Compound, Space group, System, Functional, Remark, γ_surf [J/m²]
MgSnO3, R32, (01-12) surface, r2SCAN, -, 1.49
InNbO3, Fd-3m, (210) surface, r2SCAN, perhaps lowered by a distortion, 0.66
tetragonal iron trialuminide(110) slab, "P4₂/mnm, No. 136", without spin polarization, r²SCAN+rVV10, may be polar, 2.21
trigonal Al₄Ru₃Mn₂(101̄3) slab, "P3̄m1, No. 164", -, r2SCAN, -, 1.89
orthorhombic ordered Sb₂Se₁.₅S₁.₅(010) slab, "Pmc2₁, No. 26", -, r²SCAN+rVV10, -, 0.39
orthorhombic ZrSc₂O(130) slab, "Cmmm, No. 65", -, r²SCAN+rVV10, -, 1.74
triclinic Au₃BN₂₀O₅₆(102̄) slab, "P1̄, No. 2", -, r²SCAN+rVV10, perhaps lowered by a distortion, 0.17
Sc8Ti9WB36, R-3m, (10-14) surface, r2SCAN, -, 3.43
orthorhombic MnMoZr(103) slab, "Imma, No. 74", -, r2SCAN, -, 2.32
monoclinic In₂ZnGeN₄(210) slab, "Pc, No. 7", -, r²SCAN+rVV10, -, 1.80
monoclinic Pt₄Ac₄La(001) slab, "C2/m, No. 12", -, r2SCAN, -, 0.66
rhombohedral ordered Mg₁.₅Cd₁.₅Rh(101̄4) slab, "R3m, No. 160", -, r2SCAN, -, 0.93
rhombohedral AlIr₃Pr₂(112̄3) slab, "R3̄m, No. 166", -, r2SCAN, -, 1.53
monoclinic Bi₄O₉B₂(101) slab, "P2₁/c, No. 14", -, r²SCAN+rVV10, -, 0.65
tetragonal Ga₅FeSc(113) slab, "P4/mmm, No. 123", -, r2SCAN, -, 1.25
CuSn2Sb3, Cc, (100) surface, r²SCAN+rVV10, -, 0.61
scheelite lithium lutetium fluoride(101) slab, -, -, r2SCAN, -, 0.72
orthorhombic Cu₂GeTe₂S(010) slab, "Imm2, No. 44", -, r2SCAN, -, 0.26
tetragonal In₇Ir₂Y(103) slab, "I4/mmm, No. 139", -, r²SCAN+rVV10, -, 1.19
ZrCoGa5, P4/mmm, "(112) surface, no spin", PBEsol, -, 1.17
trigonal Mo₃CsCl₇(21̄1̄2) slab, "P3̄1c, No. 163", -, r²SCAN+rVV10, -, 0.22
hexagonal Ir₃Hf₅(101̄1) slab, "P6₁22, No. 178", -, r2SCAN, -, 2.15
tetragonal ordered Sn₀.₂₅Ge₀.₇₅(111) slab, "P4̄m2, No. 115", -, r2SCAN, -, 0.93
orthorhombic SnPbS₂(010) slab, "Pmn2₁, No. 31", -, r²SCAN+rVV10, -, 0.26
tetragonal ordered Cd₀.₅Zn₀.₅GeP₂(101) slab, "I4̄, No. 82", -, r²SCAN+rVV10, -, 0.94
Sb2O5, C2/c, (100) surface, r2SCAN, -, 0.97
monoclinic RuNiLaSrO₆(110) slab, "Pc, No. 7", -, r2SCAN, may be polar, 1.47
rhombohedral Rh₆Nb₇(202̄5) slab, "R3̄m, No. 166", -, r2SCAN, -, 2.55
Fe2Ir, Cmcm, (001) surface, r2SCAN, -, 2.47
orthorhombic Co₅Mn₆Ge(011) slab, "Imm2, No. 44", -, r2SCAN, -, 2.22
CuGe2As3, Cc, (001) surface, r2SCAN, -, 0.70
rhombohedral NbTi₃C₂(011̄2) slab, "R3̄m, No. 166", -, r2SCAN, -, 2.03